First-principles data

compound	symmetry	case	theory	K<sub>0</sub> [GPa]	expt.
AlSI	P21/m	-	DFT (LDA)	18	-
NbSe<sub>2</sub>	Pa-3	-	GFN1-xTB (tight binding)	64	NbSe2 (P63/mmc): bulk modulus 41 GPa
CuLu<sub>5</sub>Se<sub>6</sub>S<sub>2</sub>	R3m	-	PET-MAD-S 1.6 (machine-learned potential)	61	-
Ga<sub>6</sub>Ni<sub>2</sub>Co<sub>3</sub>Rh	I4/mmm	at the lattice parameters of RhCo<sub>3</sub>Ni<sub>2</sub>Al<sub>6</sub>	DFT-PBEsol	205	-
Sn<sub>2</sub>Li<sub>2</sub>Y	P4/nmm	-	PET-OMat-S (machine-learned potential)	43	-
CsAuBr₂I	I4/mmm	-	DFT-PBEsol	15	-
Ag<sub>4</sub>AuSc<sub>5</sub>	P4/mmm	-	DFT-HSE06	88	-
Be<sub>4</sub>KAs<sub>3</sub>	P4/mmm	-	BEEF-vdW	47	-
Pu3Ga	P4mm	-	DFT-PBEsol	92	-
ScB4N5	I-4	-	DFT-PBEsol	300	-
C<sub>12</sub>H<sub>18</sub>Cd<sub>2</sub>Cl<sub>4</sub>N<sub>6</sub>Te<sub>2</sub>	P-1	-	rVV10	14	-
CuSb2PtO6	R3	-	MACE-MPA-0 (machine-learned potential)	38	-
HfCdN<sub>2</sub>	P3m1	-	DFT-r2SCAN	181	-
Cd<sub>4</sub>HgS<sub>2</sub>Te<sub>3</sub>	R3m	-	Stillinger-Weber (force field)	48	-
Mg<sub>5</sub>PbSe<sub>6</sub>	C2/m	-	MACE-MPA-0 (machine-learned potential)	58	-
In<sub>3</sub>LuC<sub>3</sub>	P6<sub>3</sub>/mmc	-	DFT-r2SCAN	124	-
Ba2PBr	R-3m	-	DFT-HSE06	28	-
SnPd<sub>5</sub>	Pmmn	at the lattice parameters of Pd<sub>5</sub>Al	DFT-PBEsol	260	-
Cs<sub>3</sub>SO<sub>4</sub>F	P-43m	-	SevenNet-l3i5 (machine-learned potential)	24	-
Zn<sub>3</sub>Pd<sub>2</sub>Y	P6/mmm	-	PET-OMAD-S (machine-learned potential)	116	-
Cu<sub>3</sub>Au<sub>2</sub>	R-3m	-	EAM (force field)	137	-
antiperovskite SnSr<sub>3</sub>O	-	-	AM05	47	-
Zr3TiNb2Ge4	Amm2	-	PET-MAD-S 1.6 (machine-learned potential)	125	-
Ti2N2BrI	Pmm2	on the lattice of Hf2N2BrI	PET-OMAD-S+D3(BJ) (machine-learned potential)	25	-